Au2Rb2I5Cl (#8) by GGA-PBEsol => energy of mixing from RbAuI3 and RbAuCl3 in the C2/m structure 1.040 meV/atom